Calculations on ZrRuTe (space group F-43m) (at 600 K) with r2SCAN yield a frequency below which heat is carried (50%) of 91 cm-1 and a frequency below which heat is carried (90%) of 163 cm-1.

Calculations on intermetallic Mg3PtAu2 (space group P4/mmm) with PBEsol + SOC yield a plasma energy of 7.2 eV, a root mean square Fermi speed of 1.03 ×10⁶ m/s, a states of both spins at Fermi level of 0.31 per eV per atom, an electron phonon coupling lambda of 0.36, a transport electron phonon coupling of 0.41 and a phonon energy below which half of the transport coupling lies of 6.9 meV.

Calculations on n-type conduction in thorium orthosilicate (ThSiO4) (space group P2_1/c) with r²SCAN + SOC (remark: The electrons are so heavy that they may hop rather than move in bands, which the calculation assumes) yield a Seebeck coefficient at 300 K (doping 1e+18 per cm³) of -788 μV/K, a Seebeck coefficient at 300 K (doping 1e+19 per cm³) of -589 μV/K, a Seebeck coefficient at 300 K (doping 1e+20 per cm³) of -391 μV/K and a Seebeck coefficient at 300 K (doping 1e+21 per cm³) of -192 μV/K.

With HSE06 + SOC, we obtain for free holes in LaAsO3 (space group P2_1/m) a Seebeck coefficient at 600 K (doping 1e+18 per cm³) of 731 μV/K, a Seebeck coefficient at 600 K (doping 1e+19 per cm³) of 533 μV/K, a Seebeck coefficient at 600 K (doping 1e+20 per cm³) of 337 μV/K and a Seebeck coefficient at 600 K (doping 1e+21 per cm³) of 151 μV/K.

With r2SCAN, we obtain for GaRuSbO6 (space group P4_2nm) (temp. 300 K) a lattice thermal conductivity of 29 W/(m K), an isotopically pure lattice thermal conductivity of 30 W/(m K), a lattice thermal conductivity in 100 nm grains of 15 W/(m K), a lattice thermal diffusivity of 10 mm²/s, an isochoric heat capacity of 2.78 MJ/(m³ K) and a heat capacity weighted anharmonic linewidth percent of frequency of 0.80.

Calculations on Ni4GeSi3 (space group P21/m) with PBEsol yield a plasma energy of 5.2 eV, a root mean square Fermi speed of 0.69 ×10⁶ m/s, a states of both spins at Fermi level of 0.26 per eV per atom, an electron phonon coupling lambda of 0.21, a transport electron phonon coupling of 0.25 and a phonon energy below which half of the transport coupling lies of 21 meV.

With r2SCAN, we obtain for Ca2LaRuO6 (calcium lanthanum ruthenium oxide) (space group Pc) (temp. 300 K) a lattice thermal conductivity (a) of 2.0 W/(m K), a lattice thermal conductivity (b) of 2.2 W/(m K) and a lattice thermal conductivity (c) of 2.1 W/(m K).

Calculations on Cs2KVF6 (cesium potassium vanadium fluoride) (space group R-3m) with r²SCAN+U yield a rms displacement at 298 K (Cs, c) of 0.136 Å, a rms displacement at 298 K (Cs, perpendicular to c) of 0.134 Å, a rms displacement at 298 K (K, c) of 0.110 Å, a rms displacement at 298 K (K, perpendicular to c) of 0.110 Å, a rms displacement at 298 K (V, c) of 0.094 Å and a rms displacement at 298 K (V, perpendicular to c) of 0.093 Å.